DFT results

* Ca-Pd-Ga-Al compound CaPd4Ga2Al (R-3m), (10-10) face, 3.7 Å thick film: HSEsol (remark: doubtful) DOS near EF (about ±0.2 eV) 0.276 states/eV per atom
* Cu2Se3Te (Cc), (010) face, 17.1 Å thick film: DFT (r2SCAN) mean nearest-neighbour distance 2.423 Å, geometric slab thickness excluding atomic radii 15.99 Å, minimum nearest-neighbour distance 2.343 Å
* Mg-La-Zn-In compound MgLaZn2In (F222): SOGGA (remark: doubtful: it includes the strain energy of another functional's geometry) ΔEf -0.33 eV/atom
* Ti-Fe-Ir compound Ti2FeIr (Fm-3m), neutral vacancy on the Ir sublattice, 32-site supercell, all Δμ = 0 relative to the elemental phases: BEEF-vdW (remark: doubtful: it includes the strain energy of another functional's geometry) defect formation energy 2.80 eV
* MgCd3Ga5 (Fmm2): DFT-PBEsol mean atomic volume 19.2 Å^3/atom
* α-lead dioxide, substitutional Nb on the Pb site, Nb doping level: 25%: DFT-PBEsol theoretical highest occupied to lowest unoccupied eigenvalue gap 0.000 eV
* FMnRaSb (P4/nmm), (100) face, 9.0 Å thick film: hybrid DFT (HSE06) (remark: not the ground state; doubtful) work function Φ 2.46 eV
* Au-Ag-In compound Au3Ag2In2 (P-1): PET-MAD-S 1.6 (machine-learned potential) wavenumber of the lowest-lying optical phonon at the Brillouin zone centre (negative if imaginary) 40.65 cm-1
* lanthanum palladium arsenide LaPd7As2 (I4/mmm): MACE-MPA-0 (machine-learned potential) arithmetic mean of the Voigt and Reuss shear moduli 30.37 GPa, polycrystalline Young's modulus (Hill) 83.58 GPa, C11 146.1 GPa, C12 88.34 GPa, C13 93.83 GPa, C33 168.9 GPa
* Nb3In (P4/mmm), (110) surface, 9.6 Å film: r2SCAN+SOC E_surf 1.90 J/m2
* Ba-Au-Al-Sn compound BaAu2AlSn (P4/nmm), neutral vacancy on the Al sublattice, 30-site supercell, all Δμ = 0 relative to the elemental phases: SOGGA (remark: doubtful: it includes the strain energy of another functional's geometry) defect formation energy 1.52 eV
* HfOsAs (P31m), neutral Hf vacancy, 27-atom cell: optB88-vdW DOS near EF (about ±0.4 eV) 0.381 states/eV per atom